Computed values

Compound & Symmetry & Case & Method & E$_f$ [eV atom⁻¹] \\
\hline
TaZn$_2$Y$_2$N$_5$ & No. 36 & NSP calculation & r2SCAN meta-GGA & -1.14 \\